First-principles data

MnAlSi2 (P4/nmm), no spin / DFT (r2SCAN) / calculated energy band gap 0.00 eV
RhAsSe (P21, No. 4), V_{Se}^{×} / r²SCAN+rVV10 / total magnetic moment change ΔM upon vacancy formation 0.00 Bohr magnetons
Na3VO4 (sodium orthovanadate) (I-42m, No. 121) / DFT (r2SCAN) / average volume per atom 14.6 A^3/atom
FeW18S35 (P3m1, No. 156) / r²SCAN+rVV10 (remark: the magnetic order is undecided) / net magnetic moment μ 0.07 μB per atom
K2ZnSi (Cmcm) / DFT (r2SCAN) / formation enthalpy -0.10 eV atom⁻¹
NiAl3V4O16 (P-1, No. 2) / harmonic phonons (r²SCAN+U, with PBEsol+U's Born charges) / lowest ω_opt(Γ) (r2SCAN+U, < 0 if imaginary) 134 cm⁻¹ / r2SCAN+U wavenumber of the highest optical mode at Γ excluding the non-analytical term 1022 cm⁻¹ / lowest phonon frequency at cell-doubling wave vectors (r2SCAN+U, negative if imaginary) 82 cm⁻¹ / frequency of the most unstable phonon mode from r²SCAN+U (negative, or 0 if all modes are stable) 0 cm⁻¹ / maximum phonon frequency (r2SCAN+U) 1033 cm⁻¹ / average phonon frequency (r2SCAN+U) 449 cm⁻¹
Sn(SeO3)2 (tin(IV) selenite) (Pa-3, No. 205), (100) surface plane / r²SCAN+rVV10 / surface energy per unit area 0.61 J/m²
Cu3O4 (C2/m) / r²SCAN+U+rVV10 / G 35 GPa / modulus of elasticity in tension 97 GPa
ScBO (R-3m, No. 166) / r²SCAN+rVV10 / G 84 GPa / modulus of elasticity in tension 213 GPa
Mg2Ti3Nb4N9 (Fm-3m) / DFT (r2SCAN) / average volume per atom 10.2 A^3/atom
RbNbTeO6 (101) surface (Imma, No. 74) / DFT (r2SCAN) (remark: perhaps lowered by a distortion) / surface energy per unit area 1.11 J/m²
Zn3O2F2 (I41md, No. 109), no spin / hybrid DFT (HSE06) / calculated energy band gap 3.27 eV
PrIF2 (R-3m, No. 166) / hybrid DFT (HSE06) (remark: 4f levels left out) / calculated energy band gap 4.76 eV
Ta35WN18 (Cm, No. 8) / DFT (PBEsol) / G 157 GPa / modulus of elasticity in tension 402 GPa
Na5WSbSe2S6 (P2, No. 3) / hybrid DFT (HSE06) / calculated smallest direct gap 2.51 eV
2H-tungsten sulfoselenide / r²SCAN+rVV10 / formation enthalpy -0.76 eV atom⁻¹